Mg3Co2Ga in P4/mmm by PBEsol+SOC (remark: doubtful: the run may have ended in a false, metastable or unconverged electronic or spin state) -> magnetic moment per atom 0.00 μ_B/atom
B4AsBi3 in I-42m by HSE06 -> formation enthalpy 0.59 eV atom⁻¹
Al4SiGe3P4 in Cm by HSE06 -> bulk modulus B 85 GPa
IrPdO2 in R-3m, #166 by r2SCAN -> N(E) within ~0.2 eV of EF 0.216 states/eV per atom, average electron speed at the Fermi level 4.194 10⁵ m/s, ħω_p (directional average) 3.059 eV, ħω_p,ab 3.723 eV, bulk resistivity × MFP, directional mean 26.27 10⁻¹⁶ Ω m², basal-plane ρλ 17.75 10⁻¹⁶ Ω m²